Simulation summary

Compound, Space group, Case, Method, Result
CaZn(AsO₄)F, No. 15, -, HSE, calculated band gap 5.33 eV
Sr₂Rh₃ZnSb₄, No. 115, -, r²SCAN, ρλ along the worst axis 44.4 ×10⁻¹⁶ Ω m²
HfMnGe, No. 139, -, r²SCAN, calculated band gap 0.00 eV
NiIr₂Se₅, No. 63, -, r²SCAN+rVV10, "unsigned on-site spin magnetic moment (Ni, w/ SOC) 0.58 μB"
Sr₃Ca₄Ag₄, No. 71, -, r²SCAN, 400–700 nm absorption cross section per volume of a sphere in water in the small-particle limit 59 μm²/μm³; 700–1350 nm absorption cross section per volume of a sphere in water in the small-particle limit 4.9 μm²/μm³
BaMg₂Ti₂O₇, No. 44, -, r²SCAN, ΔE_f -3.24 eV/atom
BaNi2Sn2, C2/m, 119Sn Mössbauer spectrum, r²SCAN, tin isomer shift referenced to SnO₂ or CaSnO₃ 1.93 mm/s; Sn Mössbauer ΔE_Q -1.47 mm/s; EFG tensor eigenvalue V_zz for Sn 17.2 ×10²¹ V/m²; EFG asymmetry parameter η at the Sn site 0.42
Ca4Pd2Cu, Cm, -, r²SCAN, distance between the nearest palladium and copper atoms 2.60 Å; shortest Pd–Pd distance 2.82 Å; distance between the nearest calcium and palladium atoms 2.91 Å; distance between the nearest calcium and copper atoms 2.96 Å
Na₂NpO₂Cl₄, No. 12, -, r²SCAN, local magnetic moment on Np 0.80 μB; local magnetic moment on O -0.04 μB
CaYO2Cl, C2/m, -, r²SCAN+SOC, valence-band spin splitting 0.00 meV; valence-band linear Rashba/Dresselhaus spin-splitting coefficient 0.00 eV Å; spin splitting Δ_CB 0.00 meV; conduction-band spin-splitting constant α 0.00 eV Å
CuMnS4, P21/c, -, r²SCAN, elastic constant C44 42.3 GPa; elastic constant C55 44.0 GPa; elastic constant C66 44.6 GPa; elastic constant C15 7.5 GPa; elastic constant C25 -3.1 GPa; elastic constant C35 -5.0 GPa
LaCu2As2, P4/nmm, -, r²SCAN, La 5d contribution to N(E_F) in states per eV per La atom 0.18; La 4f contribution to N(E_F) in states per eV per La atom 0.10; Cu 3d contribution to N(E_F) in states per eV per Cu atom 0.048; As 4s contribution to N(E_F) in states per eV per As atom 0.016; As 4p contribution to N(E_F) in states per eV per As atom 0.18